| Crystal | Symmetry | Case | Functional | Remark | Maximum zone-center phonon frequency (no LO-TO splitting) [1/cm] |
|---|---|---|---|---|---|
| Pt<sub>2</sub>LaSrGe<sub>6</sub> | Amm2 | - | r2SCAN | without LO-TO splitting | 249 |
| BiHgCsF<sub>6</sub> | P312 | - | HSE06 | without LO-TO splitting | 420 |
| Cu<sub>3</sub>AuPd<sub>2</sub> | P4/mmm | - | r2SCAN | without LO-TO splitting | 212 |
| Ga2Sb | P63/mmc | -1.2% uniaxial strain along [0001] | PBEsol | without LO-TO splitting | 139 |